At the r2SCAN level, the (121) surface of Cr4Re (space group I4/m) shows a vacuum work function of 4.92 eV.
According to r2SCAN, a (10-12)-oriented hexagonal CaCuSb surface (space group P6_3/mmc) has a vacuum work function of 3.46 eV.
According to r2SCAN, a (101)-oriented monoclinic Pd7In5 surface (space group C2/m) has a vacuum work function of 4.37 eV.
According to r2SCAN, a (112)-oriented tetragonal UNiGa5 surface (space group P4/mmm) has a vacuum work function of 4.05 eV.
According to r2SCAN, the (210) surface of ThBi2 (space group Pnma) has a vacuum work function of 3.96 eV.
At the r2SCAN level, a (311)-oriented tetragonal Ti2FeRu4RhB2 surface (space group P4/mbm) shows a vacuum work function of 4.57 eV.
At the r2SCAN level, a (101)-oriented orthorhombic SrIr2B2 surface (space group Fddd) shows a vacuum work function of 3.97 eV.
At the r2SCAN level, a (01-15)-oriented rhombohedral Ta3C2 surface (space group R-3m) shows a vacuum work function of 4.01 eV.
At the r2SCAN level, a (110)-oriented tetragonal Ho2CdGe2 surface (space group P4/mbm) shows a vacuum work function of 3.77 eV.
According to r2SCAN, a (02-21)-oriented rhombohedral Mg2PtCu3 surface (space group R-3m) has a vacuum work function of 4.14 eV.
At the r2SCAN+rVV10 level, the (311) surface of HfZr2Rh3 (space group Cmcm) shows a vacuum work function of 4.17 eV.
At the r2SCAN level, a (30-32)-oriented hexagonal ScPtIn surface (space group P-62m) shows a vacuum work function of 4.00 eV.
According to r2SCAN, the (301) surface of Y2In3 (space group P4/mbm) has a vacuum work function of 3.85 eV.
According to r2SCAN+rVV10, the (10-11) surface of Nd2InTe (space group R-3m) has a vacuum work function of 3.07 eV.
According to r2SCAN+rVV10, a (331)-oriented cubic Mn2VGe surface (space group Fm-3m) has a vacuum work function of 4.01 eV.
At the r2SCAN level, a (114)-oriented tetragonal TaAl2 surface (space group I4_1/amd) shows a vacuum work function of 4.45 eV.